Computed values

Task: estimate the r2SCAN meta-GGA result for AlZn$_2$Rh$_4$Ti (space group P4/mmm, No. 123).
Answer: volume 14 Å³ per atom

Q: What does HSE06 hybrid DFT give for Hf$_4$Sc$_2$AsP (space group Amm2, No. 38) (1 + 1 superlattice)?
A: The formation energy is -0.8 eV atom⁻¹.

Q: What does PBEsol+DMFT give for PtCo$_3$ (space group I4/mmm, No. 139)?
A: The largest persistent d-electron local moment in the paramagnet is 0.876 Bohr magnetons, the largest instantaneous d-shell moment m$_{inst}$ is 1.668 Bohr magnetons and the mass enhancement m*/m is 2.340.

Task: estimate the r2SCAN meta-GGA result for SnNiCaGe$_2$ (space group I4mm, No. 107).
Answer: formation energy -0.4 eV atom⁻¹

Task: estimate the GW (G₀W₀@HSE06) result for ZnMgC (space group P3m1, No. 156) (3 + 3 superlattice).
Answer: calculated band gap E$_g$ 1.2 eV

Q: What does SG4 give for SnSr$_2$BaO (space group P4/mmm, No. 123)?
A: The volume is 28 Å³ per atom.

Q: What does PET-OMat-S (machine-learned potential) give for rhombohedral Ni$_3$C?
A: The formation energy is 0.0 eV atom⁻¹.
In the lab, Ni3C (hexagonal, R-3c) shows a formation enthalpy of 36 kJ/mol (298 K).

Q: What does SevenNet-0+D3(BJ) (machine-learned potential) give for GaAgSeS (space group Pmm2, No. 25) (1 + 1 superlattice)?
A: The Voigt–Reuss–Hill shear modulus is 13.35 GPa, the Hill-averaged Young's modulus is 37.21 GPa, the ω$_{max}$(Γ) of the simulation cell is 298.3 cm⁻¹, the Poisson's ratio ν$_H$ in the Hill approximation is 0.393, the polycrystalline longitudinal sound velocity is 3.799 km s⁻¹ and the transverse sound velocity v$_t$ of the polycrystalline aggregate is 1.593 km s⁻¹.

Task: estimate the rev-vdW-DF2 result for Sn$_4$S$_5$Se$_2$Te (space group P3m1, No. 156).
Answer: N(E) within ~0.4 eV of E$_F$ 0.189 states/eV per atom

Q: What does r2SCAN meta-GGA give for Cu₂SSeSr₂Te₄Y₂ (space group Amm2, #38)?
A: The effective mass of electrons is 0.47 m_0.

Q: What does HSE06 hybrid DFT give for NbTaB$_4$ (space group P6/mmm, No. 191) (2 + 2 superlattice)?
A: The volume is 9 Å³ per atom.

Q: What does r2SCAN meta-GGA give for GaIr$_2$Ge (space group P2$_1$/c, No. 14) (2 + 2 superlattice)?
A: The avg. distance from Ga to its 10 NNs is 2.706 angstrom and the avg. distance from Ge to its 10 NNs is 2.699 angstrom.